formula  space group  case  functional  remark  result  experiment
Co₂Mo₂NiSi₄  P3m1  -  DFT-PBEsol  -  elastic constant C33 333.9 GPa; elastic constant C44 58.62 GPa  -
η2-AlCu  C2/m  (1 0 0)-oriented surface, film 3.9 angstroms in thickness  PET-OMAD-S (machine-learned potential)  -  surface energy 1.46 J/m²  -
MoTe₄W  Pmma  sheet, 1 monolayer  DFT-PBEsol  -  electron affinity 3.72 eV  -
alpha-Ga2O3  R-3c  (0001) surface, 9.0 Å film  HSE06@PBE  -  ionization potential 8.23 eV  -
RbTlO  P4/nmm  (100) surface, 12.7 Å film  DFT-PBE  -  ionization potential 3.39 eV  -
AlAsGa₂P₂  P3m1  (112̄0)-oriented surface, film 7.8 angstroms in thickness  HSE06@PBE  -  electron affinity 3.94 eV  -
GeSe₄Sn  C2/m  -  HSEsol  doubtful: the step to a band edge, which was taken from another method's bands, may not hold here  theoretical smallest direct gap 0.812 eV  -
GaN  -  (101̄0)-oriented surface, film 11.2 angstroms in thickness  HSE06@PBE  -  theoretical band gap 2.63 eV  bulk GaN (P63mc): band gap 3.3 eV (0 K, direct)
GeHfO₈Si₂  P2₁  -  PBE0  doubtful: it includes the strain energy of another functional's geometry  energy of mixing from HfSiO4 and GeSiO4 in the P21 structure 4.452 meV/atom  -
Al₂GeO₇Si  Cm  (0 1 0)-oriented surface, film 7.8 angstroms in thickness  PBE0@PBE  -  ionization potential 9.10 eV  -
MgZnGeSiN4  P1  -  DFT-PBE  doubtful: it includes the strain energy of another functional's geometry  energy of formation -0.69 eV per atom  -
AsFe₂Ni₂P  R3̄m  (112̄0)-oriented surface, film 7.4 angstroms in thickness  PW91  -  work function 4.31 eV  -